Simulation summary

crystal  system  theory  remark  result
bare W(110)  reaction [C3H4F3S]* + MoCl5 → Cl* + [C3H4F3S]MoCl4 at a full inhibitor layer of CF3C2H4SH (bound by CF3C2H4SH → C3H4SF3* + ½ H2; 6.1 per nm²), 1.48 nm² cell, gas at 10 Pa  transition-state theory on rev-vdW-DF2//r²SCAN+rVV10  not checked against measurements; from a constrained structure, not a true saddle; the final products' energy is unknown; the top may be a constrained point on the way into the layer; with estimated vibrations  log10(net TOF / s⁻¹) at 250 °C, without competing reactions -58.0; log10(net TOF / s⁻¹) at 400 °C, without competing reactions -45.4; log10(net TOF / s⁻¹) at 550 °C, without competing reactions -37.3
methylated a-SiO<sub>2</sub> representing SiOCH, with surface densities of 2.8 nm⁻² for Si-CH<sub>3</sub> and 1.4 nm⁻² for OH  reaction O-[C3H9Si]* + AlHMe2 → O-AlHMe* + [C3H9Si]Me (AlHMe2 = hydridodimethylaluminium) at a full inhibitor layer of (dimethylamino)trimethylsilane (bound by SiMe3(NMe2) + H* → SiC3H9* + C2H7N; 0.7 per nm²), 1.45 nm² supercell, gas pressure 10 Pa  transition-state theory on r²SCAN+rVV10  not checked against measurements; one patch of a glass that a learned potential made; the slab may have a lower form; with estimated vibrations  log10(net TOF / s⁻¹) at 150 °C, without competing reactions -8.8; log10(net TOF / s⁻¹) at 250 °C, without competing reactions -7.6; log10(net TOF / s⁻¹) at 350 °C, without competing reactions -6.8
bare amorphous Al2O3  reaction Ru(tmm)(CO)3 → Ru(tmm)(CO)2* + CO (Ru(tmm)(CO)3 = tricarbonyl(trimethylenemethane)ruthenium), 1.11 nm² cell, gas at 10 Pa  transition-state theory on optB88-vdW//r²SCAN+rVV10  r2SCAN+rVV10 missed its lab check on sticking probabilities; one patch of a glass that a learned potential made; the adsorbed molecule has a nearly broken bond  log10(net TOF / s⁻¹) at 150 °C, without competing reactions -0.7; log10(net TOF / s⁻¹) at 250 °C, without competing reactions 1.1; log10(net TOF / s⁻¹) at 350 °C, without competing reactions 1.0; log10(net TOF / s⁻¹) at 450 °C, without competing reactions 1.0
bare TiN(100)  reaction [C8H18O3P]* + Mo(CO)6 → [C8H18O3P]Mo(CO)5* + CO at a full inhibitor layer of octylphosphonic acid (bound by OctPO3H2 → PC8H18O3* + ½ H2; 5.0 per nm²), 1.78 nm² cell, gas at 10 Pa  transition-state theory on r²SCAN+rVV10  not checked against measurements; from a constrained structure, not a true saddle; the final products' energy is unknown; with estimated vibrations  log10(net TOF / s⁻¹) at 150 °C, without competing reactions -41.0; log10(net TOF / s⁻¹) at 250 °C, without competing reactions -33.5; log10(net TOF / s⁻¹) at 350 °C, without competing reactions -28.4
Cu (111), bare  reaction HfCp(NMe2)3 → C11H22HfN3* + H* (by C-H scission; HfCp(NMe2)3 = (cyclopentadienyl)tris(dimethylamido)hafnium) at a full inhibitor layer of butanoic acid (bound by nPrCOOH → C4H7O2* + ½ H2; 6.1 per nm²), 1.48 nm² supercell, gas pressure 10 Pa  transition-state theory on r²SCAN+rVV10  not checked against measurements; a surface atom is drawn up, over an unknown barrier; from a constrained structure, not a true saddle; the final products' energy is unknown; the inhibitors move aside, over an unknown barrier; with estimated vibrations  log10(net TOF / s⁻¹) at 150 °C, without competing reactions -40.7; log10(net TOF / s⁻¹) at 250 °C, without competing reactions -33.5; log10(net TOF / s⁻¹) at 350 °C, without competing reactions -28.5
Ru (0001), bare  reaction Al(iBu)3 → C12H26Al* + H* (by C-H scission; Al(iBu)3 = triisobutylaluminium) at a full inhibitor layer of butanethiol (bound by BuSH → C4H9S* + ½ H2; 5.7 per nm²), 1.57 nm² supercell, gas pressure 10 Pa  transition-state theory on r²SCAN+rVV10  not checked against measurements; from a constrained structure, not a true saddle; the final products' energy is unknown; the inhibitors move aside, over an unknown barrier; with estimated vibrations  log10(net TOF / s⁻¹) at 150 °C, without competing reactions -34.8; log10(net TOF / s⁻¹) at 250 °C, without competing reactions -28.7; log10(net TOF / s⁻¹) at 350 °C, without competing reactions -24.4
adsorbate-free amorphous HfO<sub>2</sub>  reaction [C6H6N]* + Ru(tmm)(CO)3 → [C6H6N]Ru(tmm)(CO)2* + CO (Ru(tmm)(CO)3 = tricarbonyl(trimethylenemethane)ruthenium) at a full inhibitor layer of aniline (bound by aniline → C6H6N* + H*; 1.7 per nm²), less one molecule per cell,, 1.19 nm² supercell, gas pressure 10 Pa  transition-state theory on r²SCAN+rVV10  not checked against measurements; an unconfirmed saddle; one patch of a glass that a learned potential made; the reference layer relaxed to a lower form; with estimated vibrations  log10(net TOF / s⁻¹) at 150 °C, without competing reactions -7.6; log10(net TOF / s⁻¹) at 250 °C, without competing reactions -6.2; log10(net TOF / s⁻¹) at 350 °C, without competing reactions -5.3
β-Si<sub>3</sub>N<sub>4</sub>(0001) terminated with 6.0 Cl/nm² and 6.0 NH/nm²  reaction Cl* + HfCp(NMe2)3 → NMe2* + Hf(C5H5)Cl(NMe2)2 (HfCp(NMe2)3 = (cyclopentadienyl)tris(dimethylamido)hafnium), 1.50 nm² supercell, gas pressure 10 Pa  transition-state theory on rev-vdW-DF2//r²SCAN+rVV10  this method missed its lab check on sticking probabilities  log10(net TOF / s⁻¹) at 150 °C, without competing reactions -33.7; log10(net TOF / s⁻¹) at 250 °C, without competing reactions -28.5; log10(net TOF / s⁻¹) at 350 °C, without competing reactions -24.9; log10(net TOF / s⁻¹) at 450 °C, without competing reactions -22.3
w-CoO(0001) with a bridging OH density of 5.7 × 10¹⁴ cm⁻² (Co native oxide model)  reaction O-[C3H9Si]* + HfCl4 → O-HfCl3* + [C3H9Si]Cl at a full inhibitor layer of (dimethylamino)trimethylsilane (bound by SiMe3(NMe2) + H* → SiC3H9* + C2H7N; 2.8 per nm²), 1.40 nm² supercell, gas pressure 10 Pa  transition-state theory on optB88-vdW//r²SCAN+rVV10  not checked against measurements; other bonds change too; this method nearly closes the oxide's gap; with estimated vibrations  log10(net TOF / s⁻¹) at 150 °C, without competing reactions -14.4; log10(net TOF / s⁻¹) at 250 °C, without competing reactions -12.1; log10(net TOF / s⁻¹) at 350 °C, without competing reactions -10.6
clean TiC (100) facet  reaction Ru(EtCp)2 → C14H17Ru* + H* (by C-H scission; Ru(EtCp)2 = bis(ethylcyclopentadienyl)ruthenium) at a full inhibitor layer of butanethiol (bound by BuSH → C4H9S* + H*; 2.5 per nm²), 1.21 nm² supercell, gas pressure 10 Pa  transition-state theory on optB88-vdW//r²SCAN+rVV10  not checked against measurements; an unconfirmed saddle; the product can fall back, so it assumes a further step that takes 1 s; with estimated vibrations  log10(net TOF / s⁻¹) at 150 °C, without competing reactions -19.9; log10(net TOF / s⁻¹) at 250 °C, without competing reactions -18.6; log10(net TOF / s⁻¹) at 350 °C, without competing reactions -17.8
amorphous MoO<sub>3</sub> slab with a surface OH density of 4.1 per nm², modeling the native oxide on molybdenum  reaction O-H* + Ru(tmm)(CO)3 → O-Ru(CO)3(tmm·H)* (Ru(tmm)(CO)3 = tricarbonyl(trimethylenemethane)ruthenium) at a full inhibitor layer of pyridine (bound by pyridine → C5H4N* + H*; 2.0 per nm²), 1.46 nm² supercell, gas pressure 10 Pa  transition-state theory on rev-vdW-DF2//r²SCAN+rVV10  not checked against measurements; a structure isn't fully relaxed; from a constrained structure, not a true saddle; its electronic state is in doubt; one patch of a glass that a learned potential made; the product can fall back, so it assumes a further step that takes 1 s; with estimated vibrations  log10(net TOF / s⁻¹) at 150 °C, without competing reactions -6.2; log10(net TOF / s⁻¹) at 250 °C, without competing reactions -7.6; log10(net TOF / s⁻¹) at 350 °C, without competing reactions -8.5
Mo (110), bare  reaction Al(iBu)3 → Al(iBu)2* + iBu* (Al(iBu)3 = triisobutylaluminium) at a full inhibitor layer of aniline (bound by aniline → C6H6N* + ½ H2; 2.6 per nm²), less one molecule per cell,, 1.54 nm² supercell, gas pressure 10 Pa  transition-state theory on rev-vdW-DF2//r²SCAN+rVV10  not checked against measurements; the product can fall back, so it assumes a further step that takes 1 s; with estimated vibrations  log10(net TOF / s⁻¹) at 150 °C, without competing reactions 1.5; log10(net TOF / s⁻¹) at 250 °C, without competing reactions 0.0; log10(net TOF / s⁻¹) at 350 °C, without competing reactions -2.5